{"formula": "ScBN2", "sg": "Pmmn", "case": "on the lattice of AlBN2", "xc": "rev-vdW-DF2", "mean distance to the nearest neighbour [Å]": 1.532, "mean distance from the Sc site to its 3 nearest neighbours [Å]": 1.868}
{"formula": "MgSiAs₂", "sg": "R3̄m", "case": "(0001) plane strained biaxially by +3%, remaining dimensions unchanged", "xc": "DFT (PBEsol)", "mean distance to the nearest neighbour [Å]": 2.646, "shortest distance from Mg to its first shell of neighbours [Å]": 2.853, "longest distance from Mg to its first shell of neighbours [Å]": 2.853}
{"formula": "Ga2InN3", "sg": "P-3m1", "case": "on the lattice of Sc2InN3", "xc": "DFT (PBE)", "mean distance to the nearest neighbour [Å]": 2.266, "mean distance from the Ga site to its 6 nearest neighbours [Å]": 2.250}
{"formula": "SrTl", "sg": "Pm3̄m", "case": "in the SrHg lattice", "xc": "r2SCAN meta-GGA", "mean distance to the nearest neighbour [Å]": 3.442, "mean distance from the Tl site to its 8 nearest neighbours [Å]": 3.442}
{"formula": "TaAs", "sg": "I4₁md", "case": "in the MoAs lattice", "xc": "DFT (PBEsol)", "mean distance to the nearest neighbour [Å]": 2.539, "mean distance from the Ta site to its 6 nearest neighbours [Å]": 2.539}
{"formula": "CrMoN2", "sg": "Pmm2", "case": "on the lattice of WMoN2", "xc": "DFT (PBEsol)", "mean distance to the nearest neighbour [Å]": 2.169, "mean distance from the Cr site to its 6 nearest neighbours [Å]": 2.167}
{"formula": "Ni₃In₂Sb₂", "sg": "C2/m", "case": "strained +4.5% in shear between [100] and [010]", "xc": "DFT (PBE)", "mean distance to the nearest neighbour [Å]": 2.608, "shortest distance from Ni to its first shell of neighbours [Å]": 2.598, "longest distance from Ni to its first shell of neighbours [Å]": 2.801}
{"formula": "GeSi₃", "sg": "P2/m", "case": "(100) plane strained biaxially by -2.4%, remaining dimensions unchanged", "xc": "r2SCAN meta-GGA", "mean distance to the nearest neighbour [Å]": 2.328, "shortest distance from Si to its first shell of neighbours [Å]": 2.320, "longest distance from Si to its first shell of neighbours [Å]": 2.359}
{"formula": "AlB2-type NbB₂", "case": "under uniaxial strain of +1.5% in the [11̄00] direction, other dimensions fixed", "xc": "r2SCAN meta-GGA", "mean distance to the nearest neighbour [Å]": 2.013, "shortest distance from B to its first shell of neighbours [Å]": 1.796, "longest distance from B to its first shell of neighbours [Å]": 1.820}
{"formula": "PbO", "case": "2D form, uniaxial Δa/a_0 = +2% at fixed transverse dimensions, with a the shortest lattice vector", "xc": "DFT (PBEsol)", "mean distance to the nearest neighbour [Å]": 2.322, "height between the outermost atoms [Å]": 2.365, "shortest distance from Pb to its first shell of neighbours [Å]": 2.322, "longest distance from Pb to its first shell of neighbours [Å]": 2.333}
{"formula": "PtPdS4", "case": "sheet, -3% biaxial strain in its plane", "xc": "DFT (PBEsol)", "mean distance to the nearest neighbour [Å]": 2.353, "height between the outermost atoms [Å]": 2.576, "shortest distance from Pt to its first shell of neighbours [Å]": 2.354, "longest distance from Pt to its first shell of neighbours [Å]": 2.355}
{"formula": "InAuO", "sg": "Cmme", "case": "(001) plane strained biaxially by -2.25%, remaining dimensions unchanged", "xc": "DFT (PBE)", "mean distance to the nearest neighbour [Å]": 2.133, "shortest distance from In to its first shell of neighbours [Å]": 2.342, "longest distance from In to its first shell of neighbours [Å]": 2.342}